The (100) surface plane of CoRhV2Ge2 (No. 31) (7.4 Å film) was studied in DFT-PBE, where its work function equals 4.41 eV.

A neutral vacancy on the Co sublattice (V_Co) in Al8Co4Hf (No. 12) (26-atom cell) was studied in WC, where its density of states within about 0.4 eV of the Fermi level equals 0.573 states/eV per atom.

Within DFT-r2SCAN, GaIn5N3As3 (No. 157) is found to have a formation energy of 0.02 eV/atom.

Al replacing Ni (Al_Ni) in NiBaS2 (No. 129) (25% Al) was studied in DFT-PBE, where its density of states within about 0.4 eV of the Fermi level equals 0.424 states/eV per atom and its spin polarisation near the Fermi level equals -21.58 %.

Within TPSS, WCrTi4N6 (No. 12) is found to have a net magnetic moment of 0.17 μB/atom.

The (11-20) surface plane of GaInAs2 (No. 156) (6.3 Å film) was studied in r2SCAN+D4, where its ionization energy equals 5.46 eV.

Rb3Ge3Br2ClI6 (No. 8) was studied in rSCAN, where its calculated band gap equals 0.65 eV.

Within DFT-PBEsol, an isolated sheet of WMo3S4Se4 is found to have a mean distance to the nearest neighbour of 2.434 Å, a height between the outermost atoms of 3.230 Å, a lattice constant a of 6.411 Å, a mean distance from W to its 6 nearest neighbours of 2.457 Å and a mean distance from Mo to its 6 nearest neighbours of 2.456 Å.

The (11-20) surface plane of ZnCu (No. 166) (3.9 Å film) was studied in DFT (LDA), where its surface energy equals 1.68 J/m2.

Experiment gives YB6 (Pm-3m) a = 4.08 Å (CaB6 type). YB6 (Pm-3m) was studied in DFT-PBE, where its lattice constant a equals 4.098 Å.

Fe replacing Pt (Fe_Pt) in PtRhO4 (No. 65) (1 in 4) was studied in DFT-PBE, where its lattice constant a equals 6.398 Å, its lattice constant b equals 6.418 Å, its lattice constant c equals 3.115 Å, its mean distance from the doped site to its 6 nearest neighbours equals 1.914 Å and its change in volume per atom equals -2.599 %.

Within DFT-PBE, Si2ZrTiO8 (No. 25) is found to have a volume of 15.9 Å³/atom.